First-principles data

According to r2SCAN, an O atom (bonded to 1 In, 1 Ga and 2 Zn; 2.86 Å from the defect) at an O vacancy holding two H (charge 0; as two H on metals; the missing O was bonded to 3 In and 1 Zn; nearest metals In at 2.1 Å, In at 2.3 Å, Zn at 2.3 Å, In at 2.4 Å and Zn at 2.9 Å) in amorphous InGaZnO$_{4}$ (remark: such values missed their lab check; a learned potential made the glass; includes a lasting rearrangement of the glass) has a quadrupole coupling C_Q of ¹⁷O of 3.85 MHz and a field-gradient asymmetry η of 0.16.